{"formula": "LuCr2Si2", "sg": "I4/mmm", "case": "no spin", "xc": "r2SCAN meta-GGA", "formation energy per atom [eV/atom]": -0.31}